Calculated properties

crystal	functional	remark	result
TiB2/Si(111) interface	r2SCAN with HSE06 band edges	this method failed its lab check	Schottky barrier to the conduction band 0.41 eV; Schottky barrier to the valence band 0.71 eV
orthorhombic CaCl2(010)/orthorhombic ZnSb(010) heterointerface	r2SCAN+rVV10 with HSE06 band edges	-	valence band offset (CaCl2 relative to ZnSb) -3.83 eV
F-43m AlAs(110) on Immm Rb2PtS2(011)	r2SCAN+rVV10 with HSE06 band edges	-	valence band offset (AlAs relative to Rb2PtS2) -1.03 eV; conduction band offset (AlAs relative to Rb2PtS2) -1.46 eV
amorphous Al2Si2O7/1L MoSe2 stack	r2SCAN with hybrid band edges	a learned potential made the glass; this method failed its lab check	electron injection barrier 2.171 eV; hole injection barrier 4.585 eV